r²SCAN run on isolated Ti adatom on C49-type TiSi₂(021) with Si termination, without surface reconstruction (remark: this method missed its lab check on pure metals' adatoms; a lower path may exist; uses lower magnetic states in which it wasn't relaxed; another, rearranged cut of this plane is lower; this ideal face wouldn't be stable in equilibrium) finished: migration barrier (across [100]) = 1.70 eV, activation energy of diffusion, formation plus migration (across [100], stoichiometric crystal at 300 °C) = 3.15 eV
HSE06 ΔSCF on r2SCAN+rVV10 geometries run on bare Si(100) slab with p(2×2) dimer buckling, Cl atom (in Cl2MoO; bonded to Mo; Cl-Mo 2.23 Å) of reacted MoOCl4 (split into Cl2MoO (on Si) and 2 × Cl (on Si)), adsorbate coverage of 0.85 per nm² (remark: its lab check passed, but had no case like this; other products may be lower; less sure, as electrons probably drifted into a level that the hole pulls down) finished: core-level Cl 2p3/2 binding energy (from the vacuum level of the adsorbate-free surface, calibrated to one measured line) = 203.94 eV
harmonic transition-state theory on r2SCAN+rVV10//rev-vdW-DF2 run on dissociation of adsorbed SiI₂N(C(CH₃)(NCH(CH₃)₂))(CH(CH₃)₂) into adsorbed iPr-amd and adsorbed SiI₂ on Ni/Si-terminated NiSi(111), iPr-amd: N,N'-diisopropylacetamidinate (remark: the same calculation in rev-vdW-DF2 missed its lab check on barriers; the surface itself rearranges; a bond is so stretched that an adsorbate may be little more than its pieces; close to its periodic image, so may depend on the cell's size; further bonds break past the saddle) finished: log10 of the backward rate constant in s⁻¹ (300 °C, per site at unit coverages) = -4.7
rev-vdW-DF2//r2SCAN+rVV10 run on amorphous SiO₂ surface bearing 4.1 OH groups per nm², reaction Ru(chd)(CO)3 → Ru(chd)(CO)2* + CO (Ru(chd)(CO)3 = tricarbonyl(1,3-cyclohexadiene)ruthenium) at a full inhibitor layer of butylphosphonic acid (bound by BuPO3H2 + OH* → PC4H10O3* + H2O; 3.4 per nm²), less one molecule per cell,, 1.45 nm² supercell (remark: not checked against measurements; one patch of a glass that a learned potential made; the slab has a lower form) finished: reaction energy (from the separated reactants to the adsorbed products) = 1.30 eV, reaction energy (from the separated reactants to the separated products) = 1.44 eV
dielectric-dependent range-separated hybrid r2SCAN run on Li interstitial within a freestanding 2H-WSe₂ monolayer (remark: a further charge may be stable) finished: highest stable charge = 0.00 e, lowest stable charge = -1 e
r2SCAN ΔSCF on HSE06 geometries run on a-HfO₂/a-In₂O₃ stack, Hf atom (bonded to 5 O at 1.99 to 2.25 Å and 1 N at 2.25 Å; bonded to the added N; 0.6 Å into the amorphous HfO2 from the interface) at an O vacancy with added NH (charge 0; 1.0 Å into the amorphous In2O3 from the interface) in a stack (remark: atoms' shifts narrowly missed their lab check; one small model of the interface; the frozen core made Hf's shifts 21% too large in test molecules) finished: core-level Hf 4f binding-energy shift (relative to the mean line inside the amorphous HfO2 without the defect) = -0.10 eV
CCSD(T)//ωB97X-D3(BJ) run on gas-phase dissociation GaMe2(OSiH3) → GaMe(OSiH3) + CH3 (remark: not checked against measurements) finished: bond dissociation energy at 0 K = 3.23 eV
HISS run on baddeleyite-type hafnium oxide, Cu atom occupying a Hf lattice site (Cu_Hf), total magnetic moment 1 μB for q = -2 and 0 μB for q = -3 (remark: such values missed their lab check) finished: relaxation energy (charge -2, from the geometry of charge -3) = 1.18 eV, Huang Rhys factor (charge -2, from the geometry of charge -3) = 27, effective phonon energy (charge -2, along the -2/-3 configuration coordinate) = 37 meV, relaxation energy (charge -3, from the geometry of charge -2) = 1.22 eV, Huang Rhys factor (charge -3, from the geometry of charge -2) = 31, effective phonon energy (charge -3, along the -2/-3 configuration coordinate) = 34 meV
ωB97M-V/SMD//B3LYP-D4 run on the aqueous cleavage of the Si-Si bond of Si(SiH3)2(OH)-SiH3 (a cluster model of silicon) by HF2⁻, 3 further explicit waters, etchant at 1 mol/L, an alternative to the lowest path found, associative path (remark: this method missed its lab check) finished: Gibbs energy barrier at 25 °C (largest rise from the reactants or any minimum reached first) = 77.7 kJ/mol
LAK on r2SCAN geometries run on amorphous InGaZnO4 of low density (5.24 g/cm³), Ga atom (bonded to 4 O; 2.78 Å from the defect) at an O vacancy (charge +2; the missing O was bonded to 1 In, 1 Ga and 1 Zn; nearest metals In at 2.3 Å, Zn at 2.4 Å, Ga at 2.8 Å, In at 3.1 Å and Ga at 3.4 Å) (remark: such values missed their lab check; a learned potential made the glass) finished: quadrupole coupling C_Q of ⁷¹Ga = 25.3 MHz
r²SCAN run on amorphous In-Ga-Zn oxide (In:Ga:Zn = 1:2:1), O atom (bonded to 2 Ga and 1 Zn; 2.75 Å from the defect) at an O vacancy (charge 0; the missing O was bonded to 1 In, 2 Ga and 1 Zn; nearest metals Ga at 1.6 Å, In at 1.7 Å, Ga at 2.5 Å, Zn at 2.6 Å and In at 3.8 Å) (remark: such values missed their lab check; a learned potential made the glass) finished: quadrupole coupling C_Q of ¹⁷O = 4.95 MHz, field-gradient asymmetry η = 0.44
harmonic transition-state theory on RPBE//rev-vdW-DF2 run on decomposition of surface-bound CH₂C(O)CH₂O to surface-bound CH₂C(O)CHO and hydrogen adatom on Cu(111) finished: log10 of the forward rate constant in s⁻¹ (200 °C) = 4.9, log10 of the forward rate constant in s⁻¹ (300 °C) = 6.4, log10 of the forward rate constant in s⁻¹ (400 °C) = 7.5, log10 of the backward rate constant in s⁻¹ (300 °C, per site at unit coverages) = 4.9
rev-vdW-DF2 run on CH2CO adsorbed on Ru(10-11) (remark: this method missed its lab check on binding energies) finished: harmonic free energy of adsorption at 10 Pa (200 °C) = -1.18 eV, harmonic free energy of adsorption at 10 Pa (300 °C) = -0.90 eV, harmonic free energy of adsorption at 10 Pa (400 °C) = -0.62 eV
LAK on r2SCAN geometries run on amorphous phase of In-Ga-Zn-O with 4:1:1 cation stoichiometry, Zn atom (neighbours O at 1.87, 1.91 and 1.93 Å; nearest metal In at 3.05 Å; 1.96 Å from the defect) at an O vacancy holding one H (charge 0; as H on metal; the missing O was bonded to 1 In and 2 Ga; nearest metals In at 1.9 Å, Zn at 2.0 Å, In at 2.4 Å, In at 2.5 Å and Ga at 3.4 Å) (remark: not checked against measurements; a learned potential made the glass; the structure isn't a minimum in HSE06; the isotropic part lacks core polarization; this form is never the stable one in HSE06) finished: isotropic ⁶⁷Zn hyperfine coupling = -1.0 MHz, principal ⁶⁷Zn hyperfine value (smallest in size) = -5.5 MHz, principal ⁶⁷Zn hyperfine value (middle in size) = -8.1 MHz, principal ⁶⁷Zn hyperfine value (largest in size) = 10.8 MHz
r²SCAN run on bixbyite In2O3 in Ia-3, Sr on In's site, on the 8a site with 6 O neighbours at a mean 2.18 Å (remark: this charge state isn't settled) finished: distance from the Sr atom to its nearest neighbour, O (charge +2) = 2.30 Å, displacement of the Sr atom from the lattice site (charge +2) = 0.89 Å, distance from the Sr atom to its nearest neighbour, O (charge 0) = 2.39 Å, displacement of the Sr atom from the lattice site (charge 0) = 0.04 Å, distance from the Sr atom to its nearest neighbour, O (charge -1) = 2.42 Å, displacement of the Sr atom from the lattice site (charge -1) = 0.00 Å
a collision-limit estimate on ωB97M-V//PBE0-D3(BJ) run on gas-phase reaction Ta(OH) → Ta + OH (remark: not checked against measurements; spin-orbit coupling is treated only roughly) finished: log10 of an upper bound on the high-pressure rate constant in s⁻¹ (200 °C) = -33.5, log10 of an upper bound on the high-pressure rate constant in s⁻¹ (300 °C) = -24.9, log10 of an upper bound on the high-pressure rate constant in s⁻¹ (400 °C) = -18.8
rev-vdW-DF2//r2SCAN+rVV10 run on acetic acid adsorbed on hydroxylated monoclinic ZrO2(-111), with 4.5 bridging OH per nm², coverage 0.75 per nm², reacted: split into C2H3O2 (on Zr) and H (on O), 1 O-H bond opened (remark: not checked against measurements; other products may be lower) finished: reactive adsorption energy from the gas (negative if exothermic) = -1.53 eV
r2SCAN+rVV10 run on rutile-type TiO₂, (100) film strained 50% of the way to the lattice of SnO2, space group Pnn2, the ideal rutile cell's axes (remark: this method missed its lab check; the cell is polar, so this may be a frozen ferroelectric's response; r2SCAN+rVV10 missed a lab check of how strain shifts anatase's soft mode; undoped rutile TiO2 comes out much too soft) finished: soft-mode frequency along a = 163 cm-1, soft-mode frequency along b = 145 cm-1, soft-mode frequency along c = 207 cm-1, soft-mode share of the ionic permittivity along a = 0.95, soft-mode share of the ionic permittivity along b = 0.96, soft-mode share of the ionic permittivity along c = 0.97
PBEsol + non-self-consistent spin-orbit coupling on rescaled r2SCAN geometries run on Rh in Fm-3m, free-standing 0.4 nm thick (110) film, 3 atomic layers, 300 K, current along [001] (remark: not checked against measurements; functionals differ widely on its moments; run without spin, though it may be magnetic) finished: ballistic conductance per width (Fermi level shifted by -0.2 eV) = 6.46 G₀/nm, ballistic conductance per width (Fermi level shifted by -0.1 eV) = 5.84 G₀/nm, ballistic conductance per width (Fermi level shifted by +0.1 eV) = 7.85 G₀/nm, ballistic conductance per width (Fermi level shifted by +0.2 eV) = 8.16 G₀/nm
scalar-relativistic Hartree-Fock run on two-atom system of uncharged Kr and Pt in free space, spin-polarized (unrestricted), lowest state found (remark: unlike r2SCAN's) finished: net number of unpaired spins (0.35 Å apart) = 2, net number of unpaired spins (0.7 Å apart) = 2, net number of unpaired spins (2.4 Å apart) = 2
transition-state theory on optB88-vdW//r2SCAN+rVV10 run on native cobalt oxide, modelled as wurtzite CoO(0001) with 5.7 bridging OH/nm², reaction O-H* + HfCl4 → O-HfCl3* + HCl, A = 1.40 nm², P = 10 Pa (remark: not checked against measurements; other bonds change too; this method nearly closes the oxide's gap; with estimated vibrations) finished: Arrhenius activation energy of desorption of the gaseous product (250 °C) = 0.33 eV, log10 of the rate constant of desorption of the gaseous product in s⁻¹ (250 °C) = 12.7
LAK with a full core hole on r2SCAN geometries run on amorphous phase of In-Ga-Zn-O with 2:2:1 cation stoichiometry, O atom (of a hydroxyl; neighbours Ga at 1.82 Å (which has 4 O), In at 2.13 Å (6 O); H at 1.010 Å; 1.01 Å from the defect) at interstitial H (charge +1; as a hydroxyl; nearest metals Ga at 2.3 Å, Ga at 2.3 Å, Zn at 2.4 Å, Zn at 2.5 Å and In at 2.6 Å), 1 eV smearing, energy calibration from the experimental ZnO peak position (remark: such values missed their lab check; a learned potential made the glass; includes a lasting rearrangement of the glass) finished: onset of the O K-edge absorption (where the cross-section reaches 0.25 Mb) = 533.71 eV, centroid of the O K-edge absorption (over 528 to 548 eV) = 540.22 eV, peak energy of the O K-edge absorption (1st of 3 peaks) = 535.6 eV, peak energy of the O K-edge absorption (2nd of 3 peaks) = 540.5 eV, peak energy of the O K-edge absorption (3rd of 3 peaks) = 545.8 eV
harmonic transition-state theory on RPBE//rev-vdW-DF2 run on *Ta(CH₃)₃Cl₂ + *AlH(CH₃)₂ → *Ta(CH₃)₃Cl + *AlH(CH₃)₂Cl on Al-terminated Al₃Ta(110) (remark: an adsorbed state has a lower form, perhaps behind a barrier; DFT didn't follow the whole path) finished: log10 of the forward rate constant in s⁻¹ (200 °C, per site at unit coverages) = 1.5, log10 of the forward rate constant in s⁻¹ (300 °C, per site at unit coverages) = 3.4, log10 of the forward rate constant in s⁻¹ (400 °C, per site at unit coverages) = 4.7
transition-state theory on r2SCAN+rVV10 run on bare (110) face of tungsten, reaction Mo(NtBu)2(NMe2)2 → Mo(NtBu)2(NMe2)* + NMe2* (Mo(NtBu)2(NMe2)2 = bis(tert-butylimido)bis(dimethylamido)molybdenum) at a full inhibitor layer of butanethiol (bound by BuSH → C4H9* + S* + ½ H2; 2.7 per nm²), A = 1.48 nm², P = 10 Pa (remark: not checked against measurements; an unconfirmed saddle; the inhibitors move aside, over an unknown barrier; the product can fall back, so it assumes a further step that takes 1 s; with estimated vibrations) finished: log10 of the net rate per site in s⁻¹, ignoring competing reactions (150 °C) = -19.5, log10 of the net rate per site in s⁻¹, ignoring competing reactions (250 °C) = -19.5, log10 of the net rate per site in s⁻¹, ignoring competing reactions (350 °C) = -19.5
RPBE ΔSCF on r2SCAN+rVV10 geometries run on (110) surface of molybdenum with a 2×1 superstructure of oxygen in threefold hollows at half-monolayer coverage, surface Mo atom (bonded to O and 10 Mo, and to Cl of the adsorbate; 1.1 Å below the adsorbate-free surface's top heavy atom; one of 4 alike) beside reacted MoOCl4 (split into Cl3MoO (on Mo and O) and Cl (on Mo)), adsorbate coverage of 0.89 per nm² (remark: its lab check passed, but had no case like this; other products may be lower) finished: core-level Mo 3d5/2 binding energy (from the Fermi level, calibrated to one measured line) = 228.01 eV, core-level Mo 3d5/2 binding-energy shift (relative to the substrate's own line) = 0.11 eV
r2SCAN+rVV10 run on single Rh adatom on TiN(111) with 1 ML of O occupying the sites of the next N layer (remark: this method missed its lab check on metal adatoms; an idealized termination) finished: adsorption energy from the free atom (negative if bound) = -2.328 eV
r2SCAN + SOC + Boltzmann transport with a constant mean free path run on Cr3Si-type Mo₃Pt, geometry optimized at the r²SCAN level (remark: the same calculation in r2SCAN missed its lab check; the lattice has imaginary phonons at 295 K in one or more functionals) finished: ordinary weak-field Hall coefficient at 295 K (negative if electron-like) = -0.308 ×10⁻¹⁰ m³/C
ωB97X-D3(BJ) run on gaseous TaCl3(OEt), name: trichloro(ethoxo)tantalum finished: Hirshfeld charge on the Ta atom = 0.60 e, Hirshfeld charge on each Cl atom = -0.18 e, Hirshfeld charge on the ethoxo ligand = -0.06 e, Hirshfeld spin population on the Ta atom = 0.79, Hirshfeld spin population on each Cl atom = 0.05, Hirshfeld spin population on the ethoxo ligand = 0.04
RPBE on rescaled PBEsol geometries run on (301)-oriented ruthenium aluminide surface in Pm3̄m, unreconstructed, vicinal to Al-ended (100), lowest-energy edge termination in PBEsol at midway chemical potentials, whose least coordinated atom is Al with 6 neighbours, with 0.5 more Al atoms per period than the crystal and its terraces would have (remark: not checked against measurements) finished: work function = 3.7 eV
r²SCAN run on amorphous Ga-Zn-O with Ga:Zn = 1:5, Zn atom (bonded to 4 O; 2.35 Å from the defect) at an O vacancy holding two H (charge +2; as one H on metal and a hydroxyl; the missing O was bonded to 2 Ga and 1 Zn; nearest metals Ga at 1.4 Å, Zn at 1.9 Å, Ga at 2.3 Å, Zn at 3.6 Å and Zn at 3.6 Å) (remark: such values missed their lab check; a learned potential made the glass; includes a lasting rearrangement of the glass) finished: quadrupole coupling C_Q of ⁶⁷Zn = -16.5 MHz, field-gradient asymmetry η = 0.68
ωB97M-V/SMD//B3LYP-D4 with no outer waters run on aqueous conversion of [GeF2(OH)2(H2O)2] (octahedral, singlet) to [GeF2(OH)2] (tetrahedral, singlet), balanced with H2O(l) (remark: not checked against measurements) finished: standard Gibbs energy change at 25 °C = -13.9 kJ/mol
PBEsol on r2SCAN geometries run on zirconium carbide in Fm3̄m, Ru diffusion by exchange with a vacancy, substituting for Zr, as a complex with a vacant Zr site (remark: not checked against measurements; a lower resting form isn't counted) finished: solute-vacancy binding energy (positive if they attract) = 1.29 eV